Calculated properties

PET-MAD-S 1.6 (machine-learned potential) predicts that Hf8C5 in R-3m has a C44 of 102.8 GPa, a Poisson's ratio ν_H in the Hill approximation of 0.168, a longitudinal sound velocity v_l (polycrystalline) of 4.874 km/s, a v_t (polycrystal) of 3.080 km/s and a Θ_D (elastic) of 407.6 K.